DFT results

- the reaction MoF6* → MoF5* + F* on Mo(110) precovered with 10.7 F per nm², 1.12 nm² cell: RPBE//rev-vdW-DF2 (remark: the layer rearranges into a higher form than its reference, and a lower one may exist; an adsorbed state may be short-lived; it may split as it lands; the layer has a lower arrangement that the search missed; DFT didn't follow the whole path) reverse Ea relative to isolated adsorbed products 0.93 eV
- the reaction SiH3Cl* → SiH3* + Cl* on Si-terminated MnP-type RhSi(011) (axes b < a < c) precovered with 8.8 Cl per nm², 1.58 nm² cell: RPBE//rev-vdW-DF2 reverse Ea relative to isolated adsorbed products 1.71 eV, ETS relative to the gas-phase reactant 2.88 eV
- reaction CHC* → C2* + H* on Ru/Si-terminated CsCl-type RuSi(110) precovered with 14.4 Si per nm², 0.97 nm² surface supercell: r2SCAN+rVV10//rev-vdW-DF2 (remark: the same calculation in rev-vdW-DF2 missed its lab check on clean surfaces' barriers; the surface itself rearranges; the barrier may be too high, as the path starts above the reactants' lowest state) reverse Ea relative to isolated adsorbed products 1.33 eV
- SiH3Cl* → SiH3* + Cl* on the Si-terminated Mo3Si(110) surface with 3.7 N(CH3)2/nm² preadsorbed, 1.35 nm² surface supercell: r2SCAN+rVV10//rev-vdW-DF2 (remark: the same calculation in rev-vdW-DF2 missed its lab check on clean surfaces' barriers; the layer rearranges into a higher form than its reference, and a lower one may exist; the search may have missed a lower arrangement of the layer) reverse Ea relative to isolated adsorbed products 0.08 eV, ETS relative to the gas-phase reactant -1.01 eV, transition-state energy relative to that on the clean surface, both referenced to the gas phase 0.45 eV
- elementary step CH3CH2OH* → CH3CHOH* + H* on CO-covered Ru(0001) with 9.8 preadsorbed CO per nm², 1.02 nm² surface supercell: r2SCAN+rVV10//rev-vdW-DF2 (remark: the same calculation in rev-vdW-DF2 missed its lab check on clean surfaces' barriers; includes a transfer of charge that depends on the cell, and is probably overstated; the barrier may be too high, as the path starts above the reactants' lowest state) reverse Ea relative to isolated adsorbed products 0.97 eV
- reaction SiH2Cl2* → SiH2Cl* + Cl* on Co/Si-terminated CoSi(100) precovered with 1.9 (EtCp) per nm², 1.56 nm² surface supercell: r2SCAN+rVV10//rev-vdW-DF2 (remark: the same calculation in rev-vdW-DF2 missed its lab check on clean surfaces' barriers; the barrier may be too high, as the path starts above the reactants' lowest state; the slab's lower magnetic state isn't used) reverse Ea relative to isolated adsorbed products 0.87 eV, ETS relative to the gas-phase reactant -1.23 eV
- elementary step CH3OH* → CH2OH* + H* on CO-covered Ir(211) with 9.1 preadsorbed CO per nm², 1.09 nm² surface supercell: rev-vdW-DF2 (remark: this method missed its lab check on clean surfaces' barriers; the layer rearranges into a higher form than its reference, and a lower one may exist) reverse Ea relative to isolated adsorbed products 0.64 eV
- surface step SiH3Cl* → SiH2Cl* + H* on the Ni termination of δ-Ni2Si(100) (cell axes b < a < c) covered beforehand with 2.9 PF3 per nm², 1.05 nm² surface supercell: optB88-vdW//rev-vdW-DF2 (remark: the same calculation in rev-vdW-DF2 missed its lab check on clean surfaces' barriers; the layer rearranges into a higher form than its reference, and a lower one may exist) reverse Ea relative to isolated adsorbed products 0.25 eV
- reaction H2O* + O* → 2 OH* on Ni/Si-terminated NiSi(111) precovered with 13.0 O per nm², 1.16 nm² surface supercell: r2SCAN+rVV10//rev-vdW-DF2 (remark: the same calculation in rev-vdW-DF2 missed its lab check on clean surfaces' barriers; the surface itself rearranges; the layer rearranges into a lower form than its reference; an adsorbed state may be short-lived; the layer has a lower arrangement that the search missed; may include a further rebuilding of the surface; the products may have a lower form, or attract; the top lies below the separated reactants or products) reverse Ea relative to isolated adsorbed products -1.35 eV
- step SiH4* + F* -> SiH3* + HF* on Si-terminated tetragonal MoSi2(112) at 16.9 F per nm² precoverage, 1.24 nm² surface supercell: r2SCAN+rVV10//rev-vdW-DF2 (remark: the same calculation in rev-vdW-DF2 missed its lab check on clean surfaces' barriers; the surface itself rearranges; the layer rearranges into a higher form than its reference, and a lower one may exist; the layer has a lower arrangement that the search missed; the layer rearranges into a lower form than its reference; may include a further rebuilding of the surface; the barrier may be too low, as DFT didn't follow the whole path) reverse Ea relative to isolated adsorbed products 1.80 eV
- reaction SiH3CH3* → CH3* + SiH3* on Si-terminated IrSi(011) (axes b < a < c) precovered with 4.4 PF3 per nm², 1.57 nm² surface supercell: r2SCAN+rVV10//rev-vdW-DF2 (remark: the same calculation in rev-vdW-DF2 missed its lab check on clean surfaces' barriers; an adsorbed state may be short-lived) reverse Ea relative to isolated adsorbed products 2.56 eV
- Si2H6* + I* → SiH3SiH2* + HI* on NbSi2(10-12) (Si termination, precovered with 5.2 I per nm²), 1.53 nm² surface supercell: rev-vdW-DF2 (remark: this method missed its lab check on clean surfaces' barriers; the layer rearranges into a higher form than its reference, and a lower one may exist; the barrier may be too high, as the path starts above the reactants' lowest state) reverse Ea relative to isolated adsorbed products 2.74 eV
- surface AlH(CH3)2 splitting into AlH(CH3) and CH3, all adsorbed, on Al/Sc-terminated Al3Sc(111) precovered with 8.6 CH3 per nm², 1.16 nm² surface supercell: RPBE//rev-vdW-DF2 (remark: the layer rearranges into a higher form than its reference, and a lower one may exist) reverse Ea relative to isolated adsorbed products 0.51 eV
- reaction Ta(N(CH3)2)2* → Ta(N(CH3)2)* + N(CH3)2* on Al-terminated Al3Ta(110) precovered with 17.2 Al per nm², 1.4 nm² surface supercell: r2SCAN+rVV10//rev-vdW-DF2 (remark: the same calculation in rev-vdW-DF2 missed its lab check on clean surfaces' barriers; the surface itself rearranges; an adsorbed state may be short-lived; a lower path, on which other bonds change too, may exist) reverse Ea relative to isolated adsorbed products 1.21 eV
- Si3H8* + I* → SiH3SiH2SiH2* + HI* on TaSi2(10-12) (Si termination, precovered with 6.5 I per nm²), 1.53 nm² surface supercell: rev-vdW-DF2 (remark: this method missed its lab check on clean surfaces' barriers; the surface itself rearranges; an adsorbed state may be short-lived; the barrier may be too high, as the path starts above the reactants' lowest state; the layer rearranges into a higher form than its reference, and a lower one may exist; the search may have missed a lower arrangement of the layer; a lower path, on which other bonds change too, may exist) reverse Ea relative to isolated adsorbed products 1.37 eV
- Si3H8(a) → SiH3SiH2SiH2(a) + H(a) on Si-terminated CoSi2(111) predosed to a coverage of 9.0 Cl atoms/nm², 1.12 nm² surface supercell: RPBE//rev-vdW-DF2 (remark: the surface itself rearranges; the layer rearranges into a higher form than its reference, and a lower one may exist; may include a further rebuilding of the surface; a lower path may have been missed) reverse Ea relative to isolated adsorbed products 1.30 eV, ETS relative to the gas-phase reactant 3.22 eV
- H loss from adsorbed AlH(CH3)2 to give Al(CH3)2* and H* on the Al/Ni termination of NiAl(110) after preadsorption of 3.2 CH2CHCH2/nm², 0.94 nm² surface supercell: r2SCAN+rVV10//rev-vdW-DF2 (remark: the same calculation in rev-vdW-DF2 missed its lab check on clean surfaces' barriers; the layer rearranges into a lower form than its reference) reverse Ea relative to isolated adsorbed products 0.29 eV
- WCl5* + Si* → WCl4* + SiCl* step on Si-terminated tetragonal WSi2(112) bearing a Si precoverage of 14.5 atoms per nm², 1.24 nm² surface supercell: optB88-vdW//rev-vdW-DF2 (remark: the same calculation in rev-vdW-DF2 missed its lab check on clean surfaces' barriers; the surface itself rearranges; an adsorbed state may be short-lived; the layer rearranges into a lower form than its reference; the barrier may be too high, as the path starts above the reactants' lowest state; the search may have missed a lower arrangement of the layer; the path may rise further; only an estimate, as no saddle converged; further bonds break past the saddle) reverse Ea relative to isolated adsorbed products 2.40 eV